Computed values

Compound	Space group	Case	Theory	Remark	Defect formation energy [eV]
Ge1 In1 Zr4	P4/mcc	neutral Ge vacancy (V_Ge), 24-atom supercell, referenced to the pure elements	PET-MAD-S 1.6 (machine-learned potential)	-	3.1
Mo1 S6 Se2 W3	P-6m2	neutral W vacancy (V_W) (next to 3 S and 3 Se), 36-atom supercell, referenced to the pure elements	DFT (LDA)	doubtful: it includes the strain energy of another functional's geometry	5.4